tungsten(VI) oxide (WO₃) (space group No. 1), biaxially strained by -0.75% in the (001) plane / BLYP (remark: doubtful) / electron band mass 2.43 m_e; vs expt.: unstrained WO3 (P21/c): electron mass = 0.9 m_e (298 K, approximate value)
Mo₂S₂SeTe (space group No. 156), biaxially strained by +2.4% in the (0001) plane / PET-OMat-S+D3(BJ) (machine-learned potential) / strain-induced change in total energy 14.71 meV per atom / mean in-plane stress (negative in compression) 4.934 GPa
BiSbTe₃, nanosheet, +1.5% in-plane biaxial strain / GGA-PBEsol / ⟨d_NN⟩ 3.047 Å / thickness between the outermost atoms 7.308 Å / min. Bi–1NN distance 3.045 Å / largest Bi–ligand distance in the first coordination shell 3.229 Å
PbHgBaSe₃ (space group No. 174) / GGA-PBE / orientationally averaged effective hole mass (harmonic average) 0.880 m_e
HgCd₂S₃ (space group No. 156) / PET-OMat-S+D3(BJ) (machine-learned potential) / c44 13.85 GPa / Poisson's ratio (Hill) 0.371 / polycrystalline longitudinal sound velocity 3.740 km s⁻¹ / shear sound speed (polycrystalline) 1.691 km s⁻¹ / Debye temperature (elastic) 193.1 K
LaLi₃PAs (space group No. 156) / GGA-PBE / a 4.294 Å / cell length c 6.964 Å / theoretical density 3.966 g cm⁻³ / ⟨d_NN⟩ 2.665 Å
InAuBa₂Cl₈ (space group No. 99), under 0.5 GPa pressure / PBE+D4 (remark: doubtful) / D(E) averaged from about 0.4 eV below to about 0.4 eV above E_F 0.119 states/eV per atom
HfSSe (space group No. 12) / PBE+D3(BJ) (remark: doubtful) / average high-frequency dielectric constant 10.83 / static refractive index n(0) averaged over directions 3.291; vs expt.: HfSSe (CdI2 type, P-3m1): electronic permittivity = 9.8 (in the basal plane, 298 K, infrared reflectance)